{"compound": "La3HF2Cl6", "space_group": "Cm", "method": "SevenNet-l3i5+D3(BJ) (machine-learned potential)", "enthalpy of formation [eV per atom]": -2.74}
{"compound": "YCuSe2", "space_group": "P3m1", "method": "HSE06 hybrid DFT", "enthalpy of formation [eV per atom]": -1.47}
{"compound": "Ni3CuPt2", "space_group": "C2/m", "method": "SevenNet-0 (machine-learned potential)", "enthalpy of formation [eV per atom]": -0.03}
{"compound": "Hg6SeSTe4", "space_group": "C2", "method": "DFT (PBEsol)", "enthalpy of formation [eV per atom]": -0.13}
{"compound": "Hf2GaC", "space_group": "R3m", "method": "WC", "remark": "doubtful: it includes the strain energy of another functional's geometry", "enthalpy of formation [eV per atom]": -0.82}
{"compound": "CaPtMnSi2", "space_group": "I-4m2", "method": "MACE-MPA-0 (machine-learned potential)", "enthalpy of formation [eV per atom]": -0.73}
{"compound": "MnAu2", "space_group": "Immm", "method": "AM05", "remark": "doubtful: it includes the strain energy of another functional's geometry", "enthalpy of formation [eV per atom]": -0.04}
{"compound": "SrAg2GaGe", "space_group": "I4mm", "method": "HSE06 hybrid DFT", "enthalpy of formation [eV per atom]": -0.32}
{"compound": "NbNiAl2", "space_group": "Pmmn", "method": "r2SCAN meta-GGA", "enthalpy of formation [eV per atom]": -0.40}
{"compound": "AuSnSb", "space_group": "P3m1", "method": "MS-PBEl", "enthalpy of formation [eV per atom]": -0.16}
{"compound": "Hg3Mg4Se7", "space_group": "R3", "method": "SOGGA", "remark": "doubtful: it includes the strain energy of another functional's geometry", "enthalpy of formation [eV per atom]": -0.71}
{"compound": "Y4ZnAl", "space_group": "P4/mmm", "method": "SCAN", "remark": "doubtful: it includes the strain energy of another functional's geometry", "enthalpy of formation [eV per atom]": -0.29}
{"compound": "Ga2PAs", "space_group": "R-3m", "method": "optB86b-vdW", "remark": "doubtful: it includes the strain energy of another functional's geometry", "enthalpy of formation [eV per atom]": -0.21}
{"compound": "Ga7P3As3Sb", "space_group": "R3m", "method": "PET-MAD-S 1.6 (machine-learned potential)", "enthalpy of formation [eV per atom]": -0.41}
{"compound": "BaCaOSe", "space_group": "P6_3mc", "method": "r2SCAN meta-GGA", "enthalpy of formation [eV per atom]": -2.54}
{"compound": "Zr2Se3Te", "space_group": "P-6m2", "method": "r²SCAN+rVV10", "enthalpy of formation [eV per atom]": -1.27}
{"compound": "PbGe4SSe4", "space_group": "R3m", "method": "vdW-DF3-opt1", "remark": "doubtful: it includes the strain energy of another functional's geometry", "enthalpy of formation [eV per atom]": -0.31}
{"compound": "Pt4Sn3SiS4", "space_group": "P1", "method": "r2SCAN meta-GGA", "enthalpy of formation [eV per atom]": -0.69}
{"compound": "MgGa2SnAs4", "space_group": "I-42m", "method": "r²SCAN+D3(BJ)", "enthalpy of formation [eV per atom]": -0.40}
{"compound": "Hf2V2CN3", "space_group": "Cmmm", "method": "optPBE-vdW", "enthalpy of formation [eV per atom]": -1.31}
{"compound": "BeCdZn3Se5", "space_group": "Imm2", "method": "r2SCAN meta-GGA", "enthalpy of formation [eV per atom]": -0.82}
{"compound": "ZrTi5Ga2N2", "space_group": "Amm2", "method": "rev-vdW-DF2", "remark": "doubtful: it includes the strain energy of another functional's geometry", "enthalpy of formation [eV per atom]": -1.14}
{"compound": "Ag2CdI4", "space_group": "P-42m", "method": "DFT (PBEsol)", "enthalpy of formation [eV per atom]": -0.53}
{"compound": "ZrPtGa2", "space_group": "Cmcm", "method": "SCAN", "remark": "doubtful: it includes the strain energy of another functional's geometry", "enthalpy of formation [eV per atom]": -0.99}
{"compound": "TiNbWRu", "space_group": "Pmmm", "method": "HSE06 hybrid DFT", "remark": "doubtful: it includes the strain energy of another functional's geometry", "enthalpy of formation [eV per atom]": -0.37}
{"compound": "CaAu4Ag2", "space_group": "I4/mmm", "method": "r2SCAN meta-GGA", "enthalpy of formation [eV per atom]": -0.38}
{"compound": "Ti3HfZn4", "space_group": "P4/mmm", "method": "DFT (PBEsol)", "enthalpy of formation [eV per atom]": -0.21}
{"compound": "Mg2HgZnS4", "space_group": "P3m1", "method": "TPSS", "remark": "doubtful: it includes the strain energy of another functional's geometry", "enthalpy of formation [eV per atom]": -0.95}
{"compound": "Ti3Zn2Al", "space_group": "P4/mmm", "method": "DFT (PBEsol)", "enthalpy of formation [eV per atom]": -0.29}
{"compound": "Ga6N3PAs2", "space_group": "P31m", "method": "DFT (PBEsol)", "enthalpy of formation [eV per atom]": -0.13}
{"compound": "K2AgAuH6", "space_group": "I4/mmm", "method": "HSE06 hybrid DFT", "enthalpy of formation [eV per atom]": -0.12}
{"compound": "Rb2AcYSe4", "space_group": "P2/m", "method": "r2SCAN meta-GGA", "enthalpy of formation [eV per atom]": -2.05}